Computed values

With r2SCAN with HSE06 band edges, we obtain for a H interstitial defect in ordered In0.5Al0.5P in #122 (at the defect's most favorable μ limit) a formation energy with Fermi level at valence band top (charge +1) of 0.70 eV and a formation energy with Fermi level at valence band top (charge -1) of 3.51 eV. Calculations on a H interstitial defect in CsSm(CO3)2 in #15 (at the defect's most favorable μ limit) with r2SCAN with HSE06 band edges yield a formation energy with Fermi level at valence band top (charge +1) of -1.74 eV and a formation energy with Fermi level at valence band top (charge -1) of 5.60 eV. With r2SCAN with HSE06 band edges, we obtain for a Cr-for-Cu substitution in Cu2HgGeSe2S2 in #5 (at the defect's most favorable μ limit) (remark: further charges may be stable) a formation energy with Fermi level at valence band top (charge +3) of 1.70 eV and a formation energy with Fermi level at valence band top (charge +1) of 0.88 eV. With r2SCAN with HSE06 band edges, we obtain for Mn on Mg's site in bridgmanite (MgSiO3) in Pnma (in the growth that favours it most) a formation energy with Fermi level at valence band top (charge +3) of -4.46 eV, a formation energy with Fermi level at valence band top (charge +2) of -4.27 eV, a formation energy with Fermi level at valence band top (charge +1) of -2.52 eV, a formation energy with Fermi level at valence band top (charge 0) of 0.25 eV and a formation energy with Fermi level at valence band top (charge -1) of 8.21 eV. Calculations on an Al-for-Ge substitution in chalcopyrite MgGeSb2 (at the defect's most favorable μ limit) with r2SCAN+rVV10 with HSE06 band edges yield a formation energy with Fermi level at valence band top (charge 0) of 0.40 eV and a formation energy with Fermi level at valence band top (charge -1) of 0.42 eV. Calculations on a Zn-for-Mg substitution in MgSO4 in #63 (at the defect's most favorable μ limit) with r2SCAN with HSE06 band edges yield a formation energy with Fermi level at valence band top (charge 0) of 0.07 eV, a formation energy with Fermi level at valence band top (charge -1) of 7.11 eV and a formation energy with Fermi level at valence band top (charge -2) of 14.24 eV. With r2SCAN+rVV10 with HSE06 band edges, we obtain for Al vacancy in Sr3AlAs3 in Cmce (in the growth that favours it most) (remark: further charges may be stable) a formation energy with Fermi level at valence band top (charge -3) of 3.74 eV. Calculations on a Ca-for-Er substitution in Er2MgSe4 in #227 (at the defect's most favorable μ limit) with r2SCAN+rVV10 with HSE06 band edges (remark: further charges may be stable) yield a formation energy with Fermi level at valence band top (charge 0) of 1.33 eV and a formation energy with Fermi level at valence band top (charge -1) of 1.60 eV.